Crystal, Space group, Functional, Result
monoclinic Ca2ScTaO6, "P21/m, no. 11", r2SCAN meta-GGA, closest Ta–O contact distance 1.97 Å; closest Sc–O contact distance 2.04 Å; closest Ca–O contact distance 2.28 Å
tetragonal LaZnGaAl2, "I-4m2, no. 119", r2SCAN meta-GGA, formation energy per atom -0.48 eV/atom
monoclinic Ge2SiSe6, "C2/c, no. 15", r²SCAN+rVV10 shifted to the HSE06 gap, refractive index n for 589 nm light polarised at 13° to the c axis 2.88; index of refraction along b at a wavelength of 589 nm 3.04; RI at 589 nm (vibration direction 12° from a) 3.07
C16H28N6O18P4Zn2, P-1, r²SCAN+rVV10, conduction-band density-of-states effective mass 14 m0; effective density of states in the conduction band at 300 K 1.3e+21 per cm³; energy separation to the next conduction band 0.69 eV; m_h* (DOS) 16 m0; N_V (300 K) 1.6e+21 per cm³; energy offset between the first and second valence bands 0.21 eV
monoclinic K2AgYCl6, "P21/c, no. 14", r²SCAN+rVV10, K 3p PDOS per atom integrated over occupied states 6.0; occupied K 3p band center relative to the valence band maximum -12.11 eV; Ag 4d PDOS per atom integrated over occupied states 9.9; occupied Ag 4d band center relative to the valence band maximum -1.42 eV; Y 4d PDOS per atom integrated over occupied states 1.6; Cl 3p PDOS per atom integrated over occupied states 5.6
orthorhombic Sr2Cu3P4, "Ibam, no. 72", r2SCAN meta-GGA, interband imaginary permittivity ε″ at 3 eV 9.9; interband imaginary permittivity ε″ at 5 eV 8.7
monoclinic Sc2HfZr6, "C2/m, no. 12", r2SCAN meta-GGA, partial DOS of Sc 3d states at E_F per eV and Sc atom 0.96; partial DOS of Hf 5d states at E_F per eV and Hf atom 0.92; partial DOS of Zr 4d states at E_F per eV and Zr atom 0.89
cubic Y3Co4Ga4, "I-43m, no. 217", r2SCAN meta-GGA, formation energy per atom -0.41 eV/atom